First-principles data

| Formula | Symmetry | Case | Functional | Remark | Result |
|---|---|---|---|---|---|
| amorphous Ga2O3 | - | O atom (neighbours Ga at 1.75 Å (which has 3 O), Ga at 1.81 Å (4 O); 2.66 Å from the defect) at an O vacancy (charge +2; the missing O was bonded to 3 Ga; nearest metals Ga at 2.4 Å, Ga at 2.5 Å, Ga at 2.7 Å, Ga at 3.1 Å and Ga at 3.7 Å), broadened by 1 eV, energy scale aligned to the experimental peak of ZnO | LAK with a full core hole on r2SCAN geometries | such values missed their lab check; a learned potential made the glass; includes a lasting rearrangement of the glass | O K-edge absorption onset at a cross section of 0.25 Mb 530.34 eV; centroid energy of the O K-edge absorption spectrum between 528 and 548 eV 538.35 eV; O K-edge XANES peak energy (peak 1 of 3) 530.9 eV; photon energy of O K-edge absorption peak 2 of 3 532.8 eV; energy of the 3rd of 3 peaks in the O K-edge XAS spectrum 537.7 eV |
| clean m-HfO2(001) | - | C atom (bonded to 2 F and C, and to O of the surface) of intact adsorbed hexafluorobutadiene, coverage 0.95 × 10¹⁴ cm⁻² | r2SCAN ΔSCF on r2SCAN+rVV10 geometries | not checked against measurements; the surface is metastable, as it has a lower form; at best metastable, as a reacted form is lower; a bond of the surface opens; less sure, as electrons probably drifted into a level that the hole pulls down | C 1s core-level shift with respect to C bound to 2 F and another C in gaseous C4F6 0.59 eV; relaxation contribution to the C 1s chemical shift, referenced to carbon bonded to 2 F and one C in the free C4F6 molecule -0.91 eV |
| 4H-SiC | P63mc | P on Si's site next to Sc on Si's site, 4H polytype, charge 0, C1 symmetry | r²SCAN | - | ⟨d(P–C)⟩ over 2 C neighbors of the defect P 1.778 angstrom; net spin magnetic moment 0 Bohr magnetons |
| dissociation of adsorbed N2H4 to adsorbed NH2NH and H on Ir(111) with 3.1 preadsorbed acetylacetonate ligands per nm² | - | 1.61 nm² cell, acac: acetylacetonate | optB88-vdW//rev-vdW-DF2 | the same calculation in rev-vdW-DF2 missed its lab check on clean surfaces' barriers; the layer rearranges into a lower form than its reference; the layer rearranges into a higher form than its reference, and a lower one may exist; the layer has a lower arrangement that the search missed; the barrier may be too high, as the path starts above the reactants' lowest state; the search may have missed a lower arrangement of the layer | E_a of the reverse step, with the products adsorbed apart as the reference 0.65 eV |
| amorphous oxide with a metal composition of In:Ga:Zn = 4:1:1 | - | In atom (bonded to 5 O; 2.64 Å from the defect) at an O vacancy holding two H (charge +2; as one H on metal and a hydroxyl; the missing O was bonded to 3 In; nearest metals In at 2.1 Å, In at 2.1 Å, In at 2.2 Å, In at 3.0 Å and In at 3.5 Å) | HSE06 on r2SCAN geometries | such values missed their lab check, which had only other elements; a learned potential made the glass; the structure isn't a minimum in HSE06 | ¹¹⁵In NMR quadrupolar coupling parameter C_Q 252 MHz |
| hydroxylated h-La2O3(0001) with 10.0 OH nm⁻² | - | surface O atom (bonded to 3 La, and to Al of the adsorbate; 0.3 Å below the adsorbate-free surface's top heavy atom; one of 2 alike) beside the adsorbed product of the step O-H* + O-AlEt2* → (O)2AlEt* + C2H6 (earlier: AlEt3 monomer binds at O-H and loses Et as C2H6), coverage 0.83 × 10¹⁴ cm⁻² | PBEsol ΔSCF on r2SCAN+rVV10 geometries | its lab check passed, but had no case like this; one of several forms of this termination; the surface is metastable, as it has a lower form; the product may have lower forms; a little less sure, as it converged slowly | BE(O 1s) relative to E_vac of the surface prior to adsorption (single-line experimental calibration) 532.71 eV |
| adsorbate-free W(110) | - | C atom (bonded to H and 2 C, and to 3 W of the surface) of intact adsorbed ZrCp(NMe2)3, coverage 0.88 × 10¹⁴ cm⁻² | RPBE ΔSCF on r2SCAN+rVV10 geometries | its lab check passed, but had no case like this; partly dissociated, with a bond stretched by over 18% | C 1s binding energy (referenced to the Fermi level, calibrated to one measured line) 284.71 eV |
| amorphous In-Ga mixed oxide with a molar In-to-Ga ratio of 1:1 | - | O atom (neighbours Ga at 1.92 Å (which has 6 O), In at 2.03 Å (4 O), In at 2.20 Å (6 O); 3.03 Å from the defect) at an O vacancy (charge 0; the missing O was bonded to 1 In and 2 Ga; nearest metals In at 1.3 Å, Ga at 1.6 Å, In at 3.5 Å, Ga at 3.5 Å and Ga at 3.5 Å), broadened by 1 eV, energy scale aligned to the experimental peak of ZnO | LAK with a full core hole on r2SCAN geometries | such values missed their lab check; a learned potential made the glass; includes a lasting rearrangement of the glass | O K-edge absorption onset at a cross section of 0.25 Mb 530.31 eV; centroid energy of the O K-edge absorption spectrum between 528 and 548 eV 538.38 eV; O K-edge XANES peak energy (peak 1 of 3) 530.9 eV; photon energy of O K-edge absorption peak 2 of 3 534.0 eV; energy of the 3rd of 3 peaks in the O K-edge XAS spectrum 540.7 eV |
| Si_P-doped InAlP2 (P-4m2) at 6.25% site fraction, 1.4×10²¹ Si/cm³ | - | ordered alloy, periodically repeated neutral dopants, lattice constants fixed at the undoped r2SCAN values, no SOC | r²SCAN | not checked against measurements | depth of the Fermi level below the VBM (pristine host, same hole density, compensating jellium) 0.294 eV |
| the reaction Ni(iPr-dad)* → Ni(CH3CH(CH3)NCHCHNC(CH3)CH3)* + H* on Al-terminated Ni2Al3(10-11) | - | iPr-dad: 1,4-diisopropyl-1,4-diazabutadiene | rev-vdW-DF2 | this method missed its lab check | activation energy (E_a) relative to the adsorbed reactant state 0.89 eV |
| SrZrO3 in the perovskite structure with 1 vacant Sr site and 1 vacant O site for every 8 formula units | - | 0 K clamped monodomain response, lowest-energy atomic arrangement found, zero-stress geometry in Pm, axes a_pc ≤ b_pc ≤ c_pc | GGA-PBEsol | not checked against measurements; the cell is polar, so this may be a frozen ferroelectric's response | effective dielectric constant along the c axis over a ±1 MV/cm field range 33.6; ΔP_c at 1 MV/cm 2.89 μC/cm2; energy storage density at 1 MV/cm along c 1.44 J/cm³ |
| reaction Ru(Me-amd)2(CO)2* → Ru(Me-amd)2(CO)* + CO* on Ru(0001) precovered with 5.0 H per nm² | - | 1.59 nm² cell, Me-amd: N,N'-dimethylacetamidinate | optB88-vdW//rev-vdW-DF2 | the same calculation in rev-vdW-DF2 missed its lab check on clean surfaces' barriers; the search may have missed a lower arrangement of the layer | activation energy (E_a) relative to the adsorbed reactant state 0.27 eV; transition-state energy referenced to the vapour-phase reactant -4.16 eV |